Calculations on SrNb$_2$O$_6$ (No. 38) (element: Li) with derived from the filling of voids (a learned potential's choice of filling) yield a Li intercalation capacity of 71 mAh/g.
With r2SCAN+U, we obtain for MnSnO$_4$ (No. 65) a Li intercalation capacity of 110 mAh/g and an average voltage V$_{ave}$ on Li uptake of 2.71 V.
Calculations on CoAl$_2$F$_9$ (No. 164) with r2SCAN+U yield a Li intercalation capacity of 92 mAh/g and an average voltage V$_{ave}$ on Li uptake of 4.55 V.
With r2SCAN+U, we obtain for FeAsO4 (Cmcm) (element: Li) a Li intercalation capacity of 133 mAh/g.
With r2SCAN meta-GGA, we obtain for β-Cu$_2$P$_2$O$_7$ a Li intercalation capacity of 87 mAh/g and an average voltage V$_{ave}$ on Li uptake of 2.78 V.
With r2SCAN+U, we obtain for Co$_2$OF$_3$ (No. 74) a Li intercalation capacity of 69 mAh/g and an average voltage V$_{ave}$ on Li uptake of 3.46 V.
With derived from the filling of voids (a learned potential's choice of filling), we obtain for FeNb$_2$O$_6$ (No. 1) (element: Li) a Li intercalation capacity of 78 mAh/g.
With derived from the filling of voids (a learned potential's choice of filling), we obtain for Li$_2$Ti$_3$O$_6$ (No. 12) (element: Li) a Li intercalation capacity of 103 mAh/g.
With derived from the filling of voids (a learned potential's choice of filling), we obtain for Cu$_2$MgO$_4$ (No. 2) (element: Li) a Li intercalation capacity of 121 mAh/g.
With derived from the filling of voids (a learned potential's choice of filling), we obtain for MgV$_2$O$_4$ (No. 88) (element: Li) a Li intercalation capacity of 136 mAh/g.
With derived from the filling of voids (a learned potential's choice of filling), we obtain for Er2Cr4O15 (P-3) (element: Li) a Li intercalation capacity of 34 mAh/g.
Calculations on AlVMoO7 (Pnma) with r2SCAN meta-GGA yield a Li intercalation capacity of 46 mAh/g and an average voltage V$_{ave}$ on Li uptake of 2.54 V.
Calculations on GdCu$_6$O$_8$Cl (No. 225) with r2SCAN meta-GGA yield a Li intercalation capacity of 38 mAh/g and an average voltage V$_{ave}$ on Li uptake of 2.49 V.
Calculations on FeF$_4$ (No. 43) (element: Li) with derived from the filling of voids (a learned potential's choice of filling) yield a Li intercalation capacity of 193 mAh/g.
Calculations on LuFeF$_6$ (No. 225) with r2SCAN+U yield a Li intercalation capacity of 76 mAh/g and an average voltage V$_{ave}$ on Li uptake of 3.14 V.
With r2SCAN+U, we obtain for LuCrO4 (I41/amd) a Li intercalation capacity of 90 mAh/g and an average voltage V$_{ave}$ on Li uptake of 2.75 V.